Computed values

triclinic Cr1 W1 Zr10 [P-1, #2] (biaxially strained by +1.6% in the (001) plane, cell otherwise fixed) was studied in r²SCAN, where its density of states within about 0.4 eV of the Fermi level equals 1.299 states/eV per atom, its energy relative to the unstrained cell equals 7.985 meV/atom and its mean in-plane stress, positive in tension equals 3.472 GPa.
CsLiZrF6 [P312] (+3% biaxial strain in the (0001) plane, other dimensions held) was studied in PET-MAD-S 1.6 (machine-learned potential), where its energy relative to the unstrained cell equals 6.266 meV/atom and its mean in-plane stress, positive in tension equals 1.680 GPa.